Al2 Ga9 Mg1 (P4/mmm, tetragonal)
functional: r2SCAN
unscreened plasma frequency: 9.69 eV
Fermi velocity v_F (rms): 13.0 ×10⁵ m/s
ρ_0 × λ: 7.21 ×10⁻¹⁶ Ω m²
plasma frequency along the direction where it is lowest: 9.12 eV
maximum Drude plasma frequency: 9.97 eV
ρ × λ (best axis): 6.79 ×10⁻¹⁶ Ω m²

Au4 Ba2 Ca1 Ga3 (P-4m2, tetragonal)
functional: r2SCAN
unscreened plasma frequency: 3.60 eV
Fermi velocity v_F (rms): 4.70 ×10⁵ m/s
ρ_0 × λ: 19.8 ×10⁻¹⁶ Ω m²
plasma frequency along the direction where it is lowest: 2.72 eV
maximum Drude plasma frequency: 3.96 eV
ρ × λ (best axis): 15.9 ×10⁻¹⁶ Ω m²